Simulation summary

| formula | space group | case | functional | remark | result |
|---|---|---|---|---|---|
| uncoated GaN(10-10) substrate | - | ordered monolayer of the amine C6H7N (R-NH2 → RNH2*, R = phenyl), 4.06 molecules/nm², 2 per cell | BEEF-vdW on rev-vdW-DF2 geometries | this kind of calculation missed its lab check; such changes were mostly too negative; protons moved, so the layer isn't quite the equation's product | coating-induced work function change Δφ from the vacuum level shift under flat-band conditions -0.62 eV |
| rutile SnO2(110) fluorinated to a coverage of 9.3 F atoms/nm² | - | reaction Sn* + 4 F* + C2H6(g) → Sn vacancy + SnF3(C2H5)(g) + HF(g) at a top Sn atom (originally bonded to 5 O and 1 F), 1.29 nm² surface cell | r²SCAN+rVV10 | this method missed its lab check on which materials etch; sensitive to the slab's thickness | total reaction energy per atom removed 6.26 eV |
| the aqueous cleavage of the Sn-O bond of Sn(CH3)(OH)2-OSn(OH)2CH3 (a cluster model of a tin-oxo resist) by NH3 | - | 3 further explicit waters, etchant at 1 mol/L, a path on which the metal first binds the new group | r²SCAN-D4/SMD//B3LYP-D4 | this method missed its lab check; includes the metal's uptake of water; the metal may hold too few waters; forms with a further bridge, which can be much lower, were left out | G(reactant complex) − G(separated reactants) at 25 °C -26.2 kJ mol⁻¹; activation free energy from the separated reactants to the first transition state (Sn–N bond formation) at 25 °C 2.0 kJ mol⁻¹; relative Gibbs energy ΔG of the intermediate (bond uncleaved, incoming non-water group bound to the metal, 25 °C, separated reactants as zero) -39.2 kJ mol⁻¹; G(TS2) − G(separated reactants) for the Sn–O bond-breaking step at 25 °C -16.2 kJ mol⁻¹; Gibbs energy ΔG of the post-reactive complex relative to the reactants at infinite separation (25 °C) -23.2 kJ mol⁻¹ |
| β-Si3N4(0001) surface terminated with 6.0 NH2 and 6.0 NH per nm² | - | band of the Hf-N stretch of N bonded to two C and Hf (mixed with the skeletal bend at N bonded to two C and Hf; one mode per cell) at the reacting site after the step N-Hf(NH2)(NMe2)2* + NH3 → N-Hf(NH2)2(NMe2)* + HNMe2 (earlier: Hf(NMe2)4 binds at N-H and loses NMe2 as HNMe2, then NH3 replaces the grafted group's NMe2 with NH2, releasing HNMe2), cell area 1.5 nm² | r²SCAN+rVV10 | not checked against measurements; the product may have lower forms; less sure, as it couples to atoms that were held | infrared intensity per cell for polarization perpendicular to the surface 0.3 km/mol |
| the transition state of the gas-phase protolysis MoOCl3 + (CH3)3CNH2 → MoO((CH3)3CNH)Cl2 + HCl | - | doublet path | ωB97X-D3(BJ) | - | interatomic distance R(Mo-Cl) of the cleaving bond 2.82 Å; Mo-Cl Mayer bond order (breaking bond) 0.38; interatomic distance R(H-N) of the cleaving bond 1.70 Å; H-N Mayer bond order (breaking bond) 0.11; Mo···N separation in the nascent bond 1.98 Å; forming-bond Mo-N Mayer BO 0.87 |
| MgZnSe2 | P-4m2 | Bi on Zn's site, an ordered alloy, in the growth that favours it most, with chemical potentials relative to the elements of 0 eV for Bi and -0.93 eV for Zn | r²SCAN+rVV10 with HSE06 band edges | not checked against measurements | formation energy at the VBM for charge state +1 -0.46 eV; formation energy at the VBM for charge state -1 4.43 eV; formation energy at the VBM for charge state -2 7.80 eV; ΔHf (EF = E_VBM + Eg/2) 1.01 eV |
| added carbon atom in amorphous MoN | - | avg. over cells, w/o ZPE | r²SCAN | not checked against measurements; a most stable site has a host atom moved to another place, and a lower one may have been missed; the glass itself settled at a saddle, which makes this unsure; leaves out a cell with no converged saddle; for H in metallic glasses such barriers are mostly above the measured ones; a learned potential made the glass | diffusion activation energy 3.18 eV |
| amorphous In-Ga-Zn-O (In:Ga:Zn = 1:1:2) | - | O atom (bonded to 1 In, 1 Ga and 1 Zn; 3.80 Å from the defect) at interstitial H (charge +1; as a hydroxyl; nearest metals Zn at 2.4 Å, In at 2.6 Å, In at 2.7 Å, Zn at 2.9 Å and Zn at 3.0 Å) | r²SCAN | not checked against measurements; a learned potential made the glass; without the cell's charged background, about 0.2 eV higher per unit of positive charge; with the core hole its sign may differ | initial-state O 1s core-level shift (CLS) from the mean O binding energy in the defect-free film -0.02 eV; initial-state O 1s core-level binding energy shift relative to the same atom in the defect-free structure 0.08 eV |